With r2SCANh, we obtain for Ca3Bi2Te6 in R-3m a computed energy gap of 1.71 eV.
With DFT-HSE06, we obtain for Rb2NaCrCl6 in Fm-3m, #225 a computed energy gap of 3.88 eV.
With DFT-HSE06, we obtain for NdPdBi in F-43m, #216 (remark: 4f levels left out) a computed energy gap of 0.34 eV.
Calculations on MgCdSe2 in Pna21, #33 with evGW0 yield a computed energy gap of 3.36 eV.